Computed values

1. thallium actinium manganese selenide TlAcMnSe3 [P21/m, monoclinic]: r2SCAN+rVV10 electrons per atom (filled shells, Tl 6s) 1.9, band centre from the valence band top (filled shells, Tl 6s) -4.20 eV, electrons per atom (filled shells, Tl 6p) 0.9, electrons per atom (filled shells, Mn 3d) 5.4, band centre from the valence band top (filled shells, Mn 3d) -2.79 eV, electrons per atom (filled shells, Ac 6d) 1.8
2. CeGeHIr [P-6m2, hexagonal]: r2SCAN meta-GGA states at the Fermi level 0.72 per eV per atom